DFT results

Crystal & Space group & System & Functional & Result \\
\hline
Mg2BePCl3 & P-3m1, #164 & - & SCAN & total magnetic moment per atom 0.00 μB/atom \\
LaCuO2 & P2_1/m, #11 & - & r²SCAN+U+rVV10 & shear modulus 20 GPa; Young's modulus 57 GPa \\
Hf2O2SeS & P4mm, #99 & - & r²SCAN+rVV10 & shear modulus 92 GPa; Young's modulus 233 GPa \\
ZnInGa2As3Te & Cmc2_1, #36 & - & r²SCAN & K_0 60 GPa \\
Zr2GeO6 & C2/c, #15 & - & r²SCAN & E_hull (compound itself excluded from the hull) 32 meV per atom \\
ScHf6Pt7Ge7 & R3 & neutral Hf vacancy & r²SCAN & ΔM_tot per vacancy 0.00 μB \\
Sn9Ta7N24 & R-3, #148 & - & a learned potential, on a structure that the potential relaxed and DFT didn't & equilibrium volume V_0 from ML force field relaxation only (no DFT relaxation) 12.26 Å³ per atom; formation energy from a machine-learning potential on its own relaxed structure without DFT relaxation -0.282 eV atom⁻¹; machine-learned force field energy above the hull of competing phases (MLFF-optimised geometry, not optimised by DFT) 230 meV per atom \\
Pb2CdS3 & C2/m & - & DD-r²SCANH with spin-orbit coupling & calculated electronic band gap 1.38 eV \\
K12(AsO5)(AsO4)3 & P1, #1 & - & HSE & calculated E_g (direct) 5.00 eV; calculated band gap with SOC 5.00 eV \\
Nb2PdSe6 & Cc, #9 & - & r²SCAN+rVV10 & interlayer sliding barrier 0.77 meV/Å²; interlayer sliding barrier (at the harder gap if there are two) 0.77 meV/Å² \\
ordered SnSe0.75S0.25 & Pm, #6 & H in an interstitial position (H(i)) & the study of a defect (r²SCAN+rVV10, against HSE06's band edges) & ΔE_f of the defect at midgap under optimal growth conditions for its formation 1.41 eV \\
Ga8O11F2 & C2/m, #12 & - & r²SCAN+rVV10 & enthalpy of formation -2.18 eV atom⁻¹ \\